1. Sr2TiRuO6 (P4/mmm, no. 123), +3% biaxial strain in the (001) plane: r²SCAN calculated band gap 0.00 eV